DFT results

BeCSiTh2 (P21/m) by r²SCAN => Vzz(Be) -0.48 ×10²¹ V/m², EFG asymmetry parameter η at the Be site 0.45, size of the Be NMR quadrupolar coupling CQ 0.620 MHz, max. NQR freq. (Be) 0.320 MHz, Vzz(Si) -0.92 ×10²¹ V/m², EFG asymmetry parameter η at the Si site 0.22
AsC4Hf6 (Cmcm) by r²SCAN => Vzz(As) -8.93 ×10²¹ V/m², EFG asymmetry parameter η at the As site 0.58, size of the As NMR quadrupolar coupling CQ 67.2 MHz, max. NQR freq. (As) 35.4 MHz
Li3N3U (Pm-3m) by r²SCAN => Vzz(Li) 0.45 ×10²¹ V/m², EFG asymmetry parameter η at the Li site 0.00, size of the Li NMR quadrupolar coupling CQ 0.436 MHz, max. NQR freq. (Li) 0.218 MHz, Vzz(U) 0.00 ×10²¹ V/m², Vzz(N) -1.76 ×10²¹ V/m²
BrI3Pu (Imma) by r2SCAN+rVV10 => Vzz(Br) -14.3 ×10²¹ V/m², EFG asymmetry parameter η at the Br site 0.17, size of the Br NMR quadrupolar coupling CQ 107 MHz, max. NQR freq. (Br) 53.8 MHz
GaIn2Sr6 (Fmmm) by r²SCAN => Vzz(In) -3.88 ×10²¹ V/m², EFG asymmetry parameter η at the In site 0.22, size of the In NMR quadrupolar coupling CQ 72.4 MHz, max. NQR freq. (In) 12.0 MHz, Vzz(Ga) -1.48 ×10²¹ V/m², EFG asymmetry parameter η at the Ga site 0.65
Ac6AsP5 (C2/m) by r2SCAN+rVV10 => Vzz(As) 0.076 ×10²¹ V/m², EFG asymmetry parameter η at the As site 0.18, size of the As NMR quadrupolar coupling CQ 0.571 MHz, max. NQR freq. (As) 0.287 MHz
BaCoSi2 (R-3m) by r²SCAN => Vzz(Ba) -11.9 ×10²¹ V/m², EFG asymmetry parameter η at the Ba site 0.00, size of the Ba NMR quadrupolar coupling CQ 68.0 MHz, max. NQR freq. (Ba) 34.0 MHz, Vzz(Co) 4.41 ×10²¹ V/m², EFG asymmetry parameter η at the Co site 0.00
B4Co2V (Immm) by r²SCAN => Vzz(V) -1.08 ×10²¹ V/m², EFG asymmetry parameter η at the V site 0.16, size of the V NMR quadrupolar coupling CQ 1.36 MHz, max. NQR freq. (V) 0.290 MHz, Vzz(Co) -1.26 ×10²¹ V/m², EFG asymmetry parameter η at the Co site 0.40
AsFe2NSr (Cmcm) by r²SCAN => Vzz(Sr) 4.42 ×10²¹ V/m², EFG asymmetry parameter η at the Sr site 0.55, size of the Sr NMR quadrupolar coupling CQ 32.6 MHz, max. NQR freq. (Sr) 5.29 MHz, Vzz(Fe) -2.79 ×10²¹ V/m², EFG asymmetry parameter η at the Fe site 0.55
DyK3O7Si2 (P63/mcm) by r²SCAN => Vzz(Si) 2.65 ×10²¹ V/m², EFG asymmetry parameter η at the Si site 0.17
CrMo14Nb (P4/mmm) by r²SCAN => Vzz(Nb) -0.39 ×10²¹ V/m², EFG asymmetry parameter η at the Nb site 0.00, size of the Nb NMR quadrupolar coupling CQ 3.05 MHz, max. NQR freq. (Nb) 0.508 MHz
La3N4Ti (Pmn21) by r²SCAN => Vzz(Ti) 3.54 ×10²¹ V/m², EFG asymmetry parameter η at the Ti site 0.21, size of the Ti NMR quadrupolar coupling CQ 21.2 MHz, max. NQR freq. (Ti) 4.51 MHz